{"compound": "MnFeAl", "space_group": "P4/nmm", "method": "PBEsol", "electronic DOS in a window of about ±0.2 eV centered on the Fermi energy [states/eV per atom]": 0.991, "spin polarisation near the Fermi level [%]": 32.23, "maximum local spin moment [Bohr magnetons]": 1.752}
{"compound": "WNiSi", "space_group": "Pnma", "system": "(001) surface, 10.4 Å film", "method": "r2SCAN", "electronic DOS in a window of about ±0.2 eV centered on the Fermi energy [states/eV per atom]": 0.565}
{"compound": "YTi6Sn4 (10-11) surface", "space_group": "R-3m", "system": "14.5 Å thick film", "method": "PBEsol", "electronic DOS in a window of about ±0.2 eV centered on the Fermi energy [states/eV per atom]": 1.235}
{"compound": "V3AsN (110) surface", "space_group": "Cmcm", "system": "5.9 Å thick film", "method": "r2SCAN", "electronic DOS in a window of about ±0.2 eV centered on the Fermi energy [states/eV per atom]": 0.754}
{"compound": "Ca3Mg2Ga4 (110) surface", "space_group": "C2/m", "system": "12.4 Å thick film", "method": "HSE06", "electronic DOS in a window of about ±0.2 eV centered on the Fermi energy [states/eV per atom]": 0.538}
{"compound": "Au7Cu2 (10-10) surface", "space_group": "P-62m", "system": "6.7 Å thick film", "method": "BEEF-vdW", "electronic DOS in a window of about ±0.2 eV centered on the Fermi energy [states/eV per atom]": 0.280}
{"compound": "VMo4Ir5 (110) surface", "space_group": "P4/mmm", "system": "7.7 Å thick film", "method": "HISS", "electronic DOS in a window of about ±0.2 eV centered on the Fermi energy [states/eV per atom]": 0.715}
{"compound": "CuInSn", "system": "slab cut parallel to the (101) plane, around 11 Å thick, {111} surface in the parent cubic setting, substitutional Bi on the outermost In sites", "method": "LDA", "remark": "doubtful", "electronic DOS in a window of about ±0.2 eV centered on the Fermi energy [states/eV per atom]": 0.450}